First-principles data

| Crystal | Space group | System | Functional | Average nearest-neighbor distance ⟨dNN⟩ [Å] | Slab thickness between the outermost nuclei [Å] | min. internuclear distance [Å] |
|---|---|---|---|---|---|---|
| SrMg₂InSn intermetallic | I4mm | (100) face, 9.3 Å thick layer | r2SCAN meta-GGA | 2.991 | 7.091 | 2.775 |
| Ti₃In intermetallic | Pm3̄m | (111) face, 9.5 Å thick layer | r2SCAN meta-GGA | 2.819 | 7.563 | 2.785 |
| RhIn₂ intermetallic | Fm3̄m | (311) face, 11.4 Å thick layer | r2SCAN meta-GGA | 2.659 | 10.27 | 2.583 |
| CuIn₂AsSe₂ (100) | I4̄m2 | 6.3 Å thick layer | r2SCAN meta-GGA | 2.500 | 4.811 | 2.365 |